DFT results

[r2SCAN+rVV10] Hf0.5Zr0.5O2 (Pca2₁) doped with Ce at 12.5% of the cation sublattice, (111) film at +2% biaxial strain, one quasi-random Hf14Zr14Ce4O64 cell, uniform polarization reversal through the tetragonal structure: transition-state volume per cation = 35.03 Å^3, theoretical Eg (at the transition state) = 2.46 eV
[r2SCAN+rVV10] Mg_6/h-BN monolayer, unreacted with the surface (remark: this method missed its lab check; a larger cell may hold a lower, longer shape): total energy difference, heaped or upright configuration minus flat-lying configuration = -0.44 eV
[rev-vdW-DF2] the reaction SiHCl3* → SiCl3* + H* on Si-terminated TaSi2(10-12) precovered with 11.8 Si per nm², 1.53 nm² cell: d(Si–H) at the transition state for the bond being cleaved = 1.63 angstrom, magnitude of the imaginary vibrational wavenumber at the saddle point, slab kept rigid = 50 cm^-1, net charge on the adsorbate at the saddle point (Bader partitioning) = -0.37 e, zero-point energy correction to the forward activation energy = -0.07 eV
[r2SCAN-D4/SMD//B3LYP-D4] aqueous cleavage of the Si-O bond of Si(CH3)(OH)2-OSiH3 (a cluster model of a low-k organosilicate) by water (helped by F⁻), 3 further explicit waters, etchant at 1 mol/L, associative path (remark: this method missed its lab check): free energy of the adduct intermediate relative to the isolated reactants at 25 °C = 73.1 kJ mol⁻¹, free energy of the second transition state (Si–O bond breaking and hydrogen transfer) with respect to the isolated reactants at 25 °C = 78.3 kJ mol⁻¹
[ωB97M-V/SMD//B3LYP-D4] the first transition state in the aqueous cleavage of the Ge-Si bond of GeH2(SiH3)-SiH3 (a cluster model of SiGe) by water, 4 further explicit waters, in pure water, direct path with no adduct; at this point: 2 Ge-O bonds form and Ge-Si breaks (remark: a structure keeps a stray imaginary mode): Ge(central)–Si(leaving) Wiberg index = 0.05, net atomic charge of the germanium centre from intrinsic atomic orbitals = 0.61 e, IAO charge q(Si) of the leaving atom = -0.25 e
[HSEsol] wurtzite ZnO (P63mc), In on Zn's site next to N on O's site, in its lowest form at each charge (remark: its two charges lie on unlike sites or axes; not checked against measurements): donor level (+1/0) above Ev = 0.52 eV, ∂(ε(+1/0) − E_VBM)/∂P = -12 meV/GPa, linear pressure coefficient of E_CBM − ε(+1/0) = 26 meV/GPa
[PBEsol + Landauer transport] Cu-doped Σ3 (112)[1-10] symmetric tilt grain boundary of fcc Al, substituting for Al, 5.12 solute atoms per nm² (remark: the same calculation in r2SCAN missed its lab check on pure metals' clean boundaries; may not be converged): solute-induced increase in specific grain boundary resistance = 0.080 fΩ m², specific resistance = 0.376 fΩ m², electron reflection coefficient R (mean) = 36.0 %, area-normalised Landauer conductance, G/A = 0.9569 ×10¹⁵ S/m²
[r2SCAN+rVV10] hydroxylated α-Al2O3(0001) (15.3 bridging OH nm⁻²), reaction O-H* + LaCp3 → O-La(C5H5)2* + CpH (first ligand exchange), 1.37 nm² cell: final-state La–O bond length (new bond) = 2.67 angstrom
[r2SCAN+rVV10] Si(100)-(2×1), with one OH and one H on each dimer, and every OH on the same side of the row, reaction O-H* + O-Ti(NMe2)3* → (O)2Ti(NMe2)2* + HNMe2 (later ligand exchange; following O-H* + Ti(NMe2)4 → O-Ti(NMe2)3* + HNMe2; the grafted Ti is bonded to one O of the surface), 1.18 nm² cell (remark: its k-points omit Γ, so the gap may be too wide; may be largely strain): slab HOMO energy vs. vacuum after reaction (any gas-phase product removed) = -4.47 eV, lowest unoccupied energy level of the product slab with respect to vacuum, without any gaseous by-product = -2.93 eV
[r2SCAN-D4/SMD//B3LYP-D4] Si cluster model Si(SiH3)F2-H undergoing Si-H oxidation by aqueous ClO⁻, 3 further explicit waters, etchant at 1 mol/L, an alternative to the lowest path found, multistep oxidation (remark: this method missed its lab check; rough, as a constrained structure stands in for a saddle; only the oxidant's O transfer was searched, and its Cl transfer may be much faster): largest free energy barrier at 25 °C measured from the reactants or any preceding minimum = 46.0 kJ mol⁻¹
[HISS] β-Ga2O3 (C2/m), Ca on Ga's site, on the Ga site with 6 O neighbours at a mean 2.00 Å, net spin 1 μB at charge 0 and 0 μB at charge -1 (remark: such values missed their lab check): Franck–Condon relaxation energy in charge state 0 after a vertical transition from charge state -1 = 1.33 eV, Huang-Rhys parameter for charge state 0, from the relaxed geometry of charge state -1 = 37, ħΩ (charge 0, 0/-1 configuration coordinate) = 31 meV, Franck–Condon relaxation energy in charge state -1 after a vertical transition from charge state 0 = 1.52 eV, Huang-Rhys parameter for charge state -1, from the relaxed geometry of charge state 0 = 37, ħΩ (charge -1, 0/-1 configuration coordinate) = 36 meV
[PBEsol ΔSCF on r2SCAN geometries] GaN, complex of zinc incorporated on the gallium sublattice and fluorine incorporated on the nitrogen sublattice, charge -1, atom: N with 3 Ga at 1.89 to 1.92 Å and 1 Zn at 1.99 Å, 2.0 Å from the defect (remark: such values missed their lab check): N 1s core-level binding energy shift from the defect-free crystal = -0.86 eV